DFT results

Task: estimate the r2SCAN meta-GGA result for BAs (F-43m) with O on 1.56% of the As sites (5.7×10²⁰ cm⁻³) (periodic array of neutral dopants, at the undoped r2SCAN lattice, site symmetry mm2) (remark: not checked against measurements; another form is close in energy, and other methods may prefer it).
Answer: mean radius R1 of the first coordination shell of O 2.124 Å, smallest first-neighbour distance around oxygen 1.446 Å, longest O nearest-neighbor bond length 2.803 Å, O off-centering distance 0.67 Å, total magnetization per dopant atom 1 Bohr magnetons and average nearest-neighbor distance of the replaced atom in the undoped crystal 2.072 Å

Q: What does r2SCAN meta-GGA give for 4H-SiC (space group P6₃mc) in which O replaces 2.78% of the Si atoms (1.3×10²¹ cm⁻³) (periodic array of neutral dopants, site beside 4 C (hexagonal), at the undoped r2SCAN lattice, site symmetry m) (remark: not checked against measurements; another form is close in energy, and other methods may prefer it)?
A: The mean radius R1 of the first coordination shell of O is 1.998 Å, the smallest first-neighbour distance around oxygen is 1.549 Å, the longest O nearest-neighbor bond length is 2.447 Å, the O off-centering distance is 0.46 Å, the total magnetization per dopant atom is 2 Bohr magnetons and the average nearest-neighbor distance of the replaced atom in the undoped crystal is 1.888 Å.